Simulation summary

Q: What does DFT-HSE06 give for monoclinic Sc₄SiN₃ in P2₁/m (spin-unpolarized)?
A: The V/N is 13 A^3/atom.

Task: estimate the r²SCAN+rVV10 result for orthorhombic HfSbTe in Immm.
Answer: density 9.45 g cm⁻³, energy relative to the most stable decomposition products -22 meV/atom, E_coh per atom 4.76 eV atom⁻¹ and density of states at the Fermi energy 0.15 per eV per atom

Task: estimate the DFT-r2SCAN result for orthorhombic ordered Sr₀.₂₅Ca₀.₇₅O in Cmmm.
Answer: V/N 15 A^3/atom

Task: estimate the DFT-r2SCAN result for rhombohedral ordered ScTe₀.₅Se₀.₅ in R3m.
Answer: V/N 23 A^3/atom